HSE06 (relaxed in HSE06) run on H at an interstitial site in amorphous Ga-Zn oxide (Ga:Zn = 1:5 at. ratio), Fermi level at the conduction band minimum, against ½H2 (remark: a learned potential made the glass; not checked against measurements; some of its traps are shallow in r2SCAN, and may ionise in a larger cell) finished: formation energy spread (1σ) over sites at charge -1 = 0.28 eV
r2SCAN run on chlorine incorporated in place of oxygen in an amorphous In-Zn-O network (In-to-Zn ratio of 1 to 2), Fermi level at the conduction band minimum, against ½Cl2 and ½O2 (remark: a learned potential made the glass; not checked against measurements) finished: formation energy spread (1σ) over sites at charge +1 = 0.39 eV